Simulation summary

We ran WC on a La$_{2}$NTe(001) slab [No. 129] (9.3 Å film) and found that its surface energy per unit area is 0.4 J m⁻².
When a Ti$_{2}$Cu$_{3}$Si(10$\bar{1}$0) slab [No. 194] (12.6 Å film) is calculated with HSEsol (remark: doubtful: it includes the strain energy of another functional's geometry), the surface energy per unit area is 2.1 J m⁻².
We ran r2SCAN+SOC on a Tl atom occupying an Al lattice site in Zr$_{2}$AgAl [No. 123] (1 in 8) (remark: doubtful: it includes the strain energy of another functional's geometry) and found that its substitutional energy is 0.9 eV.
When NbW2Mo5 [I4/mmm] is calculated with hybrid DFT (HSE06), the density of electronic states g(E) within roughly 0.4 eV on either side of the Fermi level is 0.387 states/eV per atom.
When Ti$_{6}$C$_{2}$NO$_{3}$ [No. 12] is calculated with DFT (PBEsol), the density of electronic states g(E) within roughly 0.4 eV on either side of the Fermi level is 0.400 states/eV per atom.
We ran hybrid DFT (HSE06) on a neutral vacancy on the S sublattice (site 3 of 4) in ordered Mg$_{0.4}$Zn$_{0.6}$S$_{0.8}$Se$_{0.2}$ [No. 8] (30-atom cell) and found that its calculated max. energy gap near E$_{F}$ is 2.855 eV and its calculated HOMO-LUMO energy gap ΔE$_{HL}$ is 2.855 eV.
When a La$_{2}$Pt$_{3}$PdSn$_{2}$(11$\bar{2}$0) slab [No. 156] (11.5 Å film) is calculated with DFT (PBEsol), the work function Φ is 3.8 eV.
When a sheet of PoHgSe$_{2}$ [No. 12] (1 layer) is calculated with r2SCAN+D3(BJ), the conduction band minimum below the vacuum level is 3.8 eV.
When As substituting for Ga in D019 Fe3Ga [P63/mmc] (1 in 6) is calculated with DFT (r2SCAN), the density of electronic states g(E) within roughly 0.4 eV on either side of the Fermi level is 0.589 states/eV per atom, the spin polarization ratio near the Fermi energy is -40.32 %, the net spin magnetization integrated over the cell is 45.4 Bohr magnetons and the largest atomic spin magnetic moment is 2.673 Bohr magnetons.
When a MgYAl$_{4}$(10$\bar{1}$0) slab [No. 164] (4.8 Å film) is calculated with HSEsol (remark: doubtful), the density of electronic states g(E) within roughly 0.2 eV on either side of the Fermi level is 0.424 states/eV per atom.
We ran DFT (r2SCAN) on V$_{2}$Mo$_{2}$Al$_{3}$ [No. 166] and found that its unit-cell parameter a is 4.342 angstrom, its c is 18.58 angstrom, its theoretical density is 6.151 g/cm3, its mean nearest-neighbor separation is 2.593 angstrom and its min. internuclear distance is 2.560 angstrom.
We ran MS2 on a Ca atom occupying a Ba lattice site in BaAgO$_{2}$ [No. 123] (25% Ca) and found that its density of electronic states g(E) within roughly 0.4 eV on either side of the Fermi level is 0.158 states/eV per atom.